tetragonal MgTiCu4 [P4/mmm, No. 123] was studied in DFT-r2SCAN, where its log-log slope of magnetic moment versus volume equals 1.50 and its bulk modulus equals 114 GPa.

Within DFT-r2SCAN, tetragonal ordered Hf0.5Zr0.5NiPdIn [P-4m2, No. 115] is found to have an average Bader volume of Hf of 13.6 Å^3, an average Bader volume of Zr of 13.7 Å^3, an average Bader volume of Ni of 15.7 Å^3, an average Bader volume of Pd of 19.4 Å^3 and an average Bader volume of In of 17.4 Å^3.

Within DFT-r2SCAN, MnPd6Ga3 [P21/m] is found to have a net spin moment of 0.00 μ_B/atom.

rhombohedral UHSeI [R3m, No. 160] was studied in r2SCAN+rVV10, where its onset of opposite-spin states below the top of the valence band equals 1.04 eV and its conduction band edge splitting ΔE_c between spin channels equals 1.30 eV.

orthorhombic Ni6Zn5Si [Immm, No. 71] was studied in DFT-r2SCAN, where its incompressibility equals 175 GPa.

Within r2SCAN+rVV10, TlNdMgCl6 [P-31c] (remark: 4f levels left out) is found to have an E_above_hull of 77 meV per atom, a theoretical density of 3.59 g cm⁻³ and a formation energy per atom including spin-orbit coupling of -2.159 eV/atom.

Within DFT-r2SCAN, tetragonal Li4MgPt2In [P-4m2, No. 115] is found to have an electronic density of states at the Fermi level N(E_F) of 0.31 per eV per atom.

trigonal Cs3Sr2PbBr9 [P-3m1, No. 164] was studied in r2SCAN+rVV10, where its electric field gradient (EFG) V_zz at strontium nuclei equals -0.037 ×10²¹ V/m², its electric field gradient asymmetry η at the strontium nucleus equals 0.00, its magnitude of e²qQ/h at the Sr site equals 0.276 MHz, its frequency of the uppermost Sr NQR line equals 0.046 MHz, its electric field gradient (EFG) V_zz at lead nuclei equals 0.21 ×10²¹ V/m² and its electric field gradient asymmetry η at the lead nucleus equals 0.00.